| Formula | Space group | Theory | Result |
|---|---|---|---|
| orthorhombic BaVN2 | Cmce, No. 64 | r2SCAN meta-GGA | elastic constant (C44) 32.2 GPa; elastic constant (C55) 22.2 GPa; elastic constant (C66) 17.7 GPa |
| monoclinic ordered In0.5Al0.5I2 | P21/m, No. 11 | r²SCAN+rVV10 | bulk modulus 11 GPa |
| orthorhombic FrYMnSe3 | Cmcm, No. 63 | r²SCAN+rVV10 | mean Bader basin volume (Fr) 42.0 Å³; mean Bader basin volume (Y) 15.1 Å³; mean Bader basin volume (Mn) 14.3 Å³; mean Bader basin volume (Se) 38.0 Å³ |
| Ag3Bi2SnTe6 | C2/m | r²SCAN+rVV10 | states at Fermi level with spin-orbit coupling 0.20 per eV per atom |
| tetragonal Mo5CrSi2 | P-4m2, No. 115 | r2SCAN meta-GGA | interband ε2 (3 eV) 24; interband ε2 (5 eV) 12 |
| triclinic Sr3Cr2O8 | P1, No. 1 | r²SCAN+U | electron mass (at 17° from [1−10]) 4.8 m_e; electron mass (at 15° from [11−1]) 9.0 m_e; electron mass (at 8° from [101]) 12 m_e |
| orthorhombic Zr5Pd9P7 | Amm2, No. 38 | r2SCAN meta-GGA | mean Bader basin volume (Zr) 13.2 Å³; mean Bader basin volume (Pd) 16.5 Å³; mean Bader basin volume (P) 16.7 Å³ |
| orthorhombic SrRh2Zn3 | Cmcm, No. 63 | r2SCAN meta-GGA | interband ε2 (3 eV) 8.0; interband ε2 (5 eV) 5.3 |
| HfPt5 | Cmmm | r2SCAN meta-GGA | mean Bader basin volume (Hf) 11.1 Å³; mean Bader basin volume (Pt) 16.8 Å³ |
| trigonal MnFeSi | P3m1, No. 156 | r2SCAN meta-GGA | permittivity at 633 nm (ε1) 14; permittivity at 633 nm (ε2) 22 |
| tetragonal Ni5InSb | P4/mmm, No. 123 | r2SCAN meta-GGA | formation energy -0.1 eV/atom |
| monoclinic C12H8O2 | P21/c, No. 14 | r²SCAN+rVV10 | distance to the next valence band 0.00 eV |
| tetragonal V5NiPt4 | P4/mmm, No. 123 | r2SCAN meta-GGA | shear modulus 123 GPa; Young's modulus 309 GPa; Poisson ratio 0.26; density 13.2 g/cm³; hydrostatic bulk modulus 213 GPa; universal anisotropy index 0.94 |
| cubic Co2BeGe | Fm-3m, No. 225 | r2SCAN meta-GGA | electrons per atom (filled shells, Co 3d) 8.0; band centre from the Fermi level (filled shells, Co 3d) -2.10 eV; electrons per atom (filled shells, Ge 4s) 1.2; band centre from the Fermi level (filled shells, Ge 4s) -10.51 eV; electrons per atom (filled shells, Ge 4p) 2.8; band centre from the Fermi level (filled shells, Ge 4p) -5.23 eV |
| orthorhombic U3O8 | Cmcm, No. 63 | r²SCAN+U | nearest neighbours (U–O) 1.90 Å |
| trigonal Zr2Ni6Zn | P-3m1, No. 164 | r2SCAN meta-GGA | mean Bader basin volume (Zr) 13.5 Å³; mean Bader basin volume (Ni) 13.3 Å³; mean Bader basin volume (Zn) 12.5 Å³ |